{"formula": "a single Ru adatom on one layer of pseudomorphic Co on Rh(111)", "xc": "DFT-PBEsol", "remark": "the same calculation in r2SCAN+rVV10 missed its lab check on metal adatoms; it's partly embedded in the top layer; functionals disagree on its spin; the added element's arrangement is assumed", "Eb of the adatom relative to the free atom (negative = bound) [eV]": -6.458}
{"formula": "the gas-phase dissociation CrOCl2⁺ → CrCl2⁺ + O", "xc": "ωB97M-V//ωB97X-D3(BJ)", "remark": "not checked against measurements; unsure, as CCSD(T) disagrees", "ΔE of dissociation at 0 K [eV]": 3.48}
{"formula": "the aqueous equilibrium [Cu(H2O)4]⁺ + CO3²⁻ ⇌ [Cu(CO3)(H2O)]⁻ + 3 H2O", "case": "ligand, in any protonation state: carbonate", "xc": "r2SCAN-D4/SMD//B3LYP-D4 with 12 explicit outer waters", "remark": "the same calculation in ωB97M-V/SMD missed its lab check; the method's mean absolute error on like measurements is 1.9 log units", "lg K for complex formation at 25 °C": 7.1}
{"formula": "InGaZnO4 in the amorphous phase", "case": "O atom (bonded to 2 In and 2 Zn; 3.78 Å from the defect) at an O vacancy holding one H (charge +1; as H on metal; the missing O was bonded to 1 In, 1 Ga and 1 Zn; nearest metals Ga at 2.0 Å, In at 2.3 Å, Zn at 2.5 Å, Ga at 2.8 Å and Ga at 3.2 Å)", "xc": "DFT-r2SCAN", "remark": "not checked against measurements; a learned potential made the glass; without the cell's charged background, about 0.2 eV higher per unit of positive charge; with the core hole its sign may differ", "initial-state O 1s binding energy relative to the average for oxygen in the defect-free film [eV]": 0.33, "initial-state O 1s core-level shift (CLS) from the same atom's binding energy in the pristine structure [eV]": 0.19}
{"formula": "amorphous In-Zn-O with In:Zn = 5:1", "case": "In atom (bonded to 6 O; 3.60 Å from the defect) at an O vacancy (charge +2; the missing O was bonded to 3 In; nearest metals In at 2.0 Å, In at 2.3 Å, In at 2.7 Å, In at 3.2 Å and In at 3.3 Å)", "xc": "DFT-r2SCAN", "remark": "not checked against measurements; a learned potential made the glass; without the cell's charged background, about 0.2 eV higher per unit of positive charge; with the core hole its sign may differ", "initial-state In 1s binding energy relative to the average for indium in the defect-free film [eV]": -0.06, "initial-state In 1s core-level shift (CLS) from the same atom's binding energy in the pristine structure [eV]": 0.17}
{"formula": "bare Mo(110)", "case": "reaction C2H5O* + H2O → EtOH + OH* at a full inhibitor layer of ethanol (bound by EtOH → C2H5O* + ½ H2; 5.9 per nm²), 1.54 nm² cell", "xc": "RPBE//r2SCAN+rVV10", "remark": "r2SCAN+rVV10 missed its lab check on layers' densities and losses; the reference surface relaxed to a lower form", "ΔE_rxn (separated reactants → adsorbed products) [eV]": -0.02, "ΔEr for non-interacting reactants going to non-interacting products [eV]": -0.51, "overall reaction energy, separated reactants to separated products (annealed surface) [eV]": -0.70, "byproduct desorption energy, E_des [eV]": -0.49}
{"formula": "amorphous indium gallium zinc oxide with an atomic ratio of In:Ga:Zn = 2:3:1", "case": "Ga atom (bonded to 4 O; 3.56 Å from the defect) at interstitial H (charge -1; as a hydroxyl; nearest metals Zn at 2.5 Å, Ga at 2.5 Å, Ga at 2.6 Å, Ga at 2.8 Å and Ga at 3.2 Å)", "xc": "HSE06 on r2SCAN geometries", "remark": "such values missed their lab check; a learned potential made the glass; metals trap two of the electrons, and in HSE06 such forms are almost never as stable as charge +1", "quadrupole interaction constant C_Q of the ⁷¹Ga nucleus [MHz]": 6.7}
{"formula": "amorphous In-Ga-O with In:Ga = 3:1", "case": "O atom (bonded to 1 In and 2 Ga; 3.61 Å from the defect) at interstitial H (charge +1; as a hydroxyl; nearest metals In at 2.5 Å, In at 2.7 Å, In at 2.7 Å, In at 2.9 Å and In at 3.0 Å)", "xc": "LAK on r2SCAN geometries", "remark": "such values missed their lab check; a learned potential made the glass; includes a lasting rearrangement of the glass", "NQCC C_Q for ¹⁷O [MHz]": -4.71}
{"formula": "the aqueous conversion of [Hf(CO3)(OH)2(H2O)3] (pentagonal bipyramidal, singlet, ligand bound by 2 O) to [Hf(HCO3)(OH)3(H2O)2] (octahedral, singlet, ligand bound by 1 O, protonated at O)", "case": "balanced by liquid water; ligand, in any protonation state: carbonate", "xc": "r2SCAN-D4/SMD//B3LYP-D4 with no outer waters", "remark": "not checked against measurements", "standard-state Gibbs free energy change (25 °C) [kJ/mol]": -2.1}
{"formula": "bare Ru(0001)", "case": "NH3 adsorbed on a full inhibitor layer of bis(dimethylamino)dimethylsilane (bound by SiMe2(NMe2)2 → SiC6H17N2* + ½ H2; 1.9 per nm²), 1.57 nm² cell, gas at 10 Pa", "xc": "transition-state theory on rev-vdW-DF2//r2SCAN+rVV10", "remark": "r2SCAN+rVV10 missed its lab check on layers' densities and losses; the reference surface relaxed to a lower form", "base-10 logarithm of the equilibrium fractional coverage of the intact adsorbate at 250 °C, without reactions": -8.6}
{"formula": "isolated system of one neutral hydrogen atom and one neutral nickel atom", "case": "lowest electronic state found, the interaction energy over the bare nuclei's repulsion", "xc": "scalar-relativistic r2SCAN", "remark": "not checked against measurements", "φ(r = 1.2 Å)": -0.00675}
{"formula": "Co(CO)3 + Cl channel of gas-phase CoCl(CO)3 dissociation", "xc": "B2GP-PLYP-D3(BJ)//ωB97X-D3(BJ)", "remark": "not checked against measurements; a ground state's spin is unsure; spin-contaminated", "bond dissociation energy at 0 K [eV]": 3.74}
{"formula": "chlorine-passivated Si0.5Ge0.5(100)-(2×1) surface with a single Cl on every dimer atom", "case": "reaction Cl* + Ge2H6 → H* + GeH2(GeH3)Cl, 1.22 nm² cell", "xc": "ωB97M-V//r2SCAN+rVV10", "remark": "r2SCAN+rVV10 missed its lab check on barriers; a lower path may exist; a lower, reacted state exists; one random arrangement of the alloy", "energy barrier with respect to the adsorbed state [eV]": 1.49}
{"formula": "a shorted capacitor of wurtzite Al0.67Sc0.33N (0001) between Al(111) electrodes", "case": "8 cation planes thick, ordered alloy with zigzag chains of the rarer cation, fcc Al strained to fit the film, abrupt single-domain model, with 1/3 F added for each outermost cation at its top interface, at the top electrode", "xc": "r2SCAN+rVV10", "remark": "this method missed its lab check; an electrode reconstructed; includes any change in the interface's bonding", "change in the interfacial barrier EC − EF on ferroelectric switching (P away from minus toward the electrode) [eV]": 1.01, "ferroelectric modulation of the electron barrier height after scaling to a thick film (polarisation away from minus towards the electrode) [eV]": 1.05, "λ_eff [angstrom]": 0.044}
{"formula": "non-crystalline SiO2 with 4.1 surface OH groups per square nanometer", "case": "tetraisopropoxohafnium adsorbed on a full inhibitor layer of bis(dimethylamino)dimethylsilane (bound by SiMe2(NMe2)2 + H* → SiC4H12N* + C2H7N; 2.1 per nm²), 1.45 nm² cell, gas at 10 Pa", "xc": "transition-state theory on rev-vdW-DF2//r2SCAN+rVV10", "remark": "not checked against measurements; one patch of a glass that a learned potential made; the slab has a lower form; with estimated vibrations", "base-10 logarithm of the equilibrium fractional coverage of the intact adsorbate at 250 °C, without reactions": -9.6}
{"formula": "zinc-blende SiC", "case": "C_i, 3C polytype, charge +1, spin 1/2, about D2 symmetry, nucleus: C with 4 Si at 1.86 to 1.89 Å, 5.76 Å from the atom with the most spin, mean of 4 alike", "xc": "PBEsol on HSE06 geometries", "carbon-13 contact hyperfine coupling [MHz]": 4.28, "b(¹³C) (where A∥ = a + 2b) [MHz]": 0.45, "integrated spin magnetization in the atom's Voronoi volume [electrons]": 0.005}
{"formula": "RuAl", "sg": "Pm-3m", "case": "free-standing 0.75 nm thick (100) film, 5 atomic layers, both faces Al-terminated, 300 K, current along [011]", "xc": "DFT-r2SCAN", "remark": "not checked against measurements", "ballistic conductance divided by width (Gb/W) [G₀/nm]": 4.58, "Sharvin conductance per unit area [×10¹⁵ S/m²]": 0.476, "ballistic conductance per unit area relative to bulk": 0.349, "(σ/τ)/(σ/τ)_bulk at equal constant τ": 0.454}
{"formula": "reaction H2* → 2 H* on Si-terminated tetragonal MoSi2(112) precovered with 16.9 Si per nm²", "case": "1.24 nm² cell", "xc": "optB88-vdW//rev-vdW-DF2", "remark": "the same calculation in rev-vdW-DF2 missed its lab check on clean surfaces' barriers; the surface itself rearranges; the layer rearranges into a lower form than its reference; the layer has a lower arrangement that the search missed; counts from the reactant's rearranged layer", "reaction barrier measured from the adsorbed reactant [eV]": 0.81, "Ea of the reverse step, with the products adsorbed apart as the reference [eV]": 2.18}
{"formula": "clean Cu(110)", "case": "etch step CH3Cl(g) → CH3 (on 2 Cu) + Cl (on 2 Cu) (CH3Cl breaking its C-Cl bond), 1.08 nm² cell", "xc": "transition-state theory on rev-vdW-DF2//r2SCAN+rVV10", "remark": "not checked against measurements; a structure isn't fully relaxed", "log10 of the rate per empty site in s⁻¹ for gas-phase reactant at 1 Torr crossing the barrier at 25 °C": -2.1, "log10 of the rate per empty site in s⁻¹ for gas-phase reactant at 1 Torr crossing the barrier at 250 °C": -0.1, "log10 of the rate per empty site in s⁻¹ for gas-phase reactant at 1 Torr crossing the barrier at 600 °C": 1.3, "log10 k (k in s⁻¹) at 25 °C, starting from the adsorbed state": 1.7, "log10 k (k in s⁻¹) at 250 °C, starting from the adsorbed state": 6.4, "log10 k (k in s⁻¹) at 600 °C, starting from the adsorbed state": 8.9}
{"formula": "amorphous In-Ga-O with In:Ga = 1:1", "case": "O atom (bonded to 1 In and 2 Ga at 1.82 to 2.09 Å), defect-free, quenched sample 4", "xc": "LAK on r2SCAN geometries", "remark": "such values missed their lab check; a learned potential made the glass", "NQCC C_Q for ¹⁷O [MHz]": 4.92}
{"formula": "M-phase (P21/c) Hf0.5Zr0.5O2 (010) film with 6 layers of metal ions and vacuum on both sides", "case": "Hf and Zr in alternate planes, with 2 × (O added as a peroxide) on each face per 27 Å² cell", "xc": "r2SCAN+rVV10", "remark": "not checked against measurements", "surface stress component parallel to the 5.11 Å lattice vector (positive = tensile) [N/m]": -0.53, "surface stress perpendicular to the 5.11 Å cell edge (tensile positive) [N/m]": 4.38, "magnitude of the surface stress fxy (x along the 5.11 Å cell edge) [N/m]": 1.15}
{"formula": "WC", "sg": "P-6m2", "case": "dissolved Ni, rich limits set by the pure elements or spontaneous vacancies, ignoring other compounds", "xc": "DFT-r2SCAN", "remark": "not checked against measurements", "equilibrium activation energy for diffusion by the interstitial mechanism, relative to its most stable site (W-rich limit) [eV]": 5.94, "equilibrium activation energy for diffusion by the interstitial mechanism, relative to its most stable site (C-rich limit) [eV]": 6.40}
{"formula": "near-interface As dangling bond back-bonded to one Al, one Ga and one In in Al2O3/As-terminated In0.5Ga0.5As(001)", "case": "1.0 Å into the In0.5Ga0.5As from interface 2, the lower As-terminated (001) face of In0.5Ga0.5As against Al2O3, total charge 0, reaction: As-H + HF → As-F + H2", "xc": "DFT-r2SCAN", "remark": "one path at one site in one model; an end point may not be fully relaxed; more than one step, with one saddle converged; the path dips below its start; only H's modes are counted, with one too many at the saddle; not checked against measurements", "ZPE correction to Ea,fwd with ordinary hydrogen (protium) [eV]": -0.055, "ZPE correction to the forward barrier (D) [eV]": -0.039, "ΔZPE of the reverse barrier with hydrogen [eV]": -0.007, "ΔZPE‡_rev (D) [eV]": -0.005, "reaction-energy shift from zero-point motion for ¹H [eV]": -0.048, "zero-point energy correction to the reaction energy, with deuterium [eV]": -0.034}
{"formula": "interstitial C at the metastable form of the coincidence interface of Al-terminated θ-CuAl2(001) with Ta-terminated WC-type TaN(0001)", "case": "one solute atom per 1.08 nm², matched at 3:15 surface cells, rotated by 15°, TaN strained by 0.1% and -3.7%", "xc": "RPBE", "remark": "the same calculation in r2SCAN missed its lab check; an idealized interface, with no sites tried inside the TaN; the clean interface may be only metastable; the conductor would break within itself first; the fracture surfaces are metastable", "Rice-Wang change in cleavage work per impurity atom (negative when embrittling), impurity left on the TaN side of the cleaved interface [eV]": -1.07}